Relaxed structures from a DFT study of the reaction TiCpCl3* → TiCpCl2* + Cl* on Al-terminated Al3Ti(110) precovered with 2.9 CH3CH(CH2)CH3 per nm²

They can include metastable forms and reference structures, such as a clean host or a free molecule. Learned potentials proposed many of the starting structures, and made any amorphous part.

A slab (Al66C16H36Ti18), relaxed in rev-vdW-DF2 with the first 48 atoms held:
136
Lattice="10.842 0 0 -2.7105 12.9145 0 0 0 27.5" pbc="T T F"
Al 1.355 2.152 6
Al 4.066 2.152 6
Al 6.776 2.152 6
Al 9.487 2.152 6
Al -1.355 6.457 6
Al 1.355 6.457 6
Al 4.066 6.457 6
Al 6.776 6.457 6
Al -1.355 10.762 6
Al 1.355 10.762 6
Al 4.066 10.762 6
Al 6.776 10.762 6
Al 0 0 7.355
Ti 2.711 0 7.355
Al 5.421 0 7.355
Ti 8.132 0 7.355
Ti 0 4.305 7.355
Al 2.71 4.305 7.355
Ti 5.421 4.305 7.355
Al 8.132 4.305 7.355
Al 0 8.61 7.355
Ti 2.711 8.61 7.355
Al 5.421 8.61 7.355
Ti 8.131 8.61 7.355
Al 1.355 2.152 8.71
Al 4.066 2.152 8.71
Al 6.776 2.152 8.71
Al 9.487 2.152 8.71
Al -1.355 6.457 8.71
Al 1.355 6.457 8.71
Al 4.066 6.457 8.71
Al 6.776 6.457 8.71
Al -1.355 10.762 8.71
Al 1.355 10.762 8.71
Al 4.066 10.762 8.71
Al 6.776 10.762 8.71
Ti 0 0 10.066
Al 2.711 0 10.066
Ti 5.421 0 10.066
Al 8.132 0 10.066
Al 0 4.305 10.066
Ti 2.71 4.305 10.066
Al 5.421 4.305 10.066
Ti 8.132 4.305 10.066
Ti 0 8.61 10.066
Al 2.711 8.61 10.066
Ti 5.421 8.61 10.066
Al 8.131 8.61 10.066
Al 9.491 2.148 11.31
Al 4.07 2.152 11.348
Al 4.059 6.46 11.373
Al 6.764 6.464 11.4
Al 9.47 6.46 11.359
Al -1.341 10.757 11.403
Al 1.361 10.765 11.367
Al 6.791 10.766 11.364
Al 6.778 2.143 11.509
Al 1.36 2.154 11.497
Al 1.339 6.464 11.485
Al 4.08 10.757 11.481
Ti 2.709 8.614 12.736
Ti 0.037 12.903 12.746
Ti -0.046 4.317 12.755
Ti 5.387 4.326 12.765
Ti 8.131 8.622 12.77
Ti 5.467 12.896 12.758
Al 0.044 0.036 12.919
Al 0.006 8.563 12.941
Al 5.417 8.663 12.919
Al 8.082 4.288 12.959
Al 2.65 4.335 13.059
Al 2.772 12.912 13.054
Al 9.473 2.17 13.895
Al 4.058 2.166 13.955
Al 9.434 6.448 13.986
Al 4.064 6.505 14.005
Al 6.749 6.469 14.048
Al 1.348 10.743 13.993
Al 6.824 10.802 13.998
Al -1.327 10.784 14.056
Al 1.355 2.12 14.342
Al 4.086 10.725 14.345
Al 6.77 2.226 14.394
Al 1.322 6.472 14.356
H 8.453 4.407 16.109
H -0.138 1.21 16.203
H 5.287 9.497 16.24
C 0.87 1.67 16.266
H 5.829 4.549 16.349
C 1.109 6.95 16.318
H 0.938 8.045 16.297
C 4.343 10.077 16.259
H -0.544 12.85 16.305
C 6.99 1.979 16.409
H 7.832 1.272 16.53
H 2.584 4.579 16.5
H 3.545 9.339 16.465
H 6.085 1.416 16.699
H 3.582 1.957 16.726
H 0.18 6.497 16.716
H 2.56 12.141 16.708
H 0.741 2.607 16.837
H 3.217 6.97 16.802
C 1.81 0.712 17.014
H 9.35 3.266 17.14
C 8.473 3.933 17.106
H 5.042 11.96 17.058
C 2.269 6.609 17.26
C 7.175 3.168 17.366
C 5.971 4.107 17.351
C 4.383 11.127 17.374
C 3.031 1.457 17.544
C 2.384 5.098 17.453
H 5.047 3.57 17.607
C 2.987 11.697 17.624
H -2.488 12.325 17.764
H 1.439 4.697 17.859
H 8.624 4.73 17.852
H 2.301 10.899 17.957
H 3.731 0.781 18.055
H 6.096 4.934 18.07
H 3.191 4.84 18.154
C -1.632 12.902 18.151
H 2.726 2.242 18.256
H 7.248 2.747 18.391
H 3.002 12.476 18.401
H 2.043 8.404 18.487
H 5.991 10.173 18.506
C 2.115 7.313 18.612
C 4.967 10.545 18.667
H -0.962 12.205 18.68
H 0.69 0.712 18.886
H 4.354 9.701 19.024
H 1.196 6.972 19.118
H 2.968 7.099 19.277
H 5.002 11.302 19.468
